{"compound": "alpha-Al2O3", "space_group": "R-3c", "system": "La on Al's site next to interstitial Cu, charge 0, spin 1/2, about C1 symmetry, nucleus: Al with 5 O at 1.81 to 1.99 Å and 1 Cu at 2.17 Å, 2.17 Å from the atom with the most spin", "method": "r2SCAN on HSE06 geometries", "remark": "this charge is never the stable one; the isotropic part lacks core polarization", "a_iso(²⁷Al) [MHz]": 490, "²⁷Al dipolar hyperfine coupling b (A∥ = a_iso + 2b) [MHz]": 24.3}
{"compound": "wurtzite AlN", "space_group": "P63mc", "system": "Ga on Al's site next to a vacancy of N, charge +2, spin 1/2, about Cs symmetry, nucleus: Al with 3 N at 1.83 to 1.84 Å, 3.39 Å from the atom with the most spin, mean of 2 alike", "method": "r2SCAN on HSE06 geometries", "remark": "the isotropic part lacks core polarization", "a_iso(²⁷Al) [MHz]": 50.8, "²⁷Al dipolar hyperfine coupling b (A∥ = a_iso + 2b) [MHz]": 10.7}
{"compound": "alpha-quartz GeO2", "space_group": "P3121", "system": "Al on Ge's site next to Si on Ge's site, charge +1, spin 1, about C1 symmetry, nucleus: Al with 4 O at 1.68 to 1.84 Å, part of the defect, 1.84 Å from the atom with the most spin", "method": "DD-PBE0 on HSE06 geometries", "remark": "the isotropic part lacks core polarization", "a_iso(²⁷Al) [MHz]": -24.7, "²⁷Al dipolar hyperfine coupling b (A∥ = a_iso + 2b) [MHz]": -0.83}